Computed values

Crystal	Space group	Method	Result
orthorhombic HfZr2Cu3Al3	Amm2, #38	DFT (r2SCAN)	formation enthalpy -0.5 eV per atom
orthorhombic K2TeOF4	Cmcm, #63	DFT (r2SCAN)	n(O 2p) per atom summed over filled states 5.0; occupied O 2p band centre relative to the VBM -0.72 eV; n(F 2p) per atom summed over filled states 5.7; occupied F 2p band centre relative to the VBM -3.01 eV
tetragonal Pt2ZnIn	P4/mmm, #123	DFT (r2SCAN)	product of resistivity and electron mean free path along the least favourable axis 13.7 ×10⁻¹⁶ Ω m²
K2SbCl3F2	P212121	r2SCAN shifted to the HSE06 gap	photon energy hν at the 1 per micron onset of direct absorption 5.23 eV; calculated E_onset − Eg 0.03 eV; photon energy hν at the 10 per micron onset of direct absorption 5.29 eV; α_dir(589 nm) 0.00 per μm; photovoltaic efficiency limit of a 0.5 μm film from direct optical transitions 0.0 %
tetragonal CaRuSb	P4/nmm, #129	DFT (r2SCAN)	DOS(EF) (with SOC) 0.64 per eV per atom
trigonal CsRbAu2Hg2	P-3m1, #164	DFT (r2SCAN)	plasma frequency 3.81 eV; RMS Fermi velocity 8.57 ×10⁵ m/s; interconnect figure of merit ρλ 30.5 ×10⁻¹⁶ Ω m²; minimum plasma energy ħω_p 2.52 eV; ωp,max 4.31 eV; ρλ along the most favorable axis 25.0 ×10⁻¹⁶ Ω m²
rhombohedral MnIrS3	R-3, #148	hybrid DFT (HSE06)	calculated band gap in one spin channel 2.06 eV
monoclinic AgZn3Al	Cm, #8	DFT (r2SCAN)	ħω_p (intraband, unscreened) 7.98 eV; minimum principal-axis bare plasma energy ħω_p,min 6.87 eV; position of the lowest plasmon resonance 12.13 eV; plasmonic FOM (−Re ε/Im ε) at 633 nm 1.2; solar absorptance of an opaque sample 18 %; daylight transmission at 10 nm thickness 16 %
monoclinic Li2MgPaTe4	P2/m, #10	r2SCAN+rVV10	energy above the convex hull 24 meV atom⁻¹; E_coh per atom 3.81 eV per atom; D_calc 5.89 g/cm^3; formation enthalpy with spin-orbit coupling -1.065 eV per atom
monoclinic BaNi3FeO8	C2/m, #12	r2SCAN+U	effective electron mass in the b direction 1.4 m₀; a-axis electron effective mass 1.6 m₀
orthorhombic CsNaSi2O5	Pna2_1, #33	DFT (r2SCAN)	n(Cs 5p) per atom summed over filled states 5.9; occupied Cs 5p band centre relative to the VBM -6.22 eV; n(Si 3p) per atom summed over filled states 0.9; occupied Si 3p band centre relative to the VBM -4.48 eV; n(O 2p) per atom summed over filled states 5.2; occupied O 2p band centre relative to the VBM -2.39 eV
orthorhombic Sr2Ta2O7	Cmc2_1, #36	DFT (r2SCAN)	n(Ta 5d) per atom summed over filled states 2.4; occupied Ta 5d band centre relative to the VBM -3.56 eV; n(O 2p) per atom summed over filled states 5.0; occupied O 2p band centre relative to the VBM -2.14 eV
La2Pt3AuSi4	P-4m2	DFT (r2SCAN)	formation enthalpy -1.1 eV per atom
BaMg2In2	I4/mmm	DFT (r2SCAN)	density of electronic states at εF 0.44 per eV per atom
FeSb(P2O7)2	Pna21	r2SCAN+U	atomic volume 12 Å³ per atom
tetragonal Zr2Pd9Te	P4/mmm, #123	DFT (r2SCAN)	reflectance at a wavelength of 450 nm 60 %; reflectance at a wavelength of 550 nm 60 %; reflectance at a wavelength of 633 nm 56 %; reflectance at a wavelength of 650 nm 55 %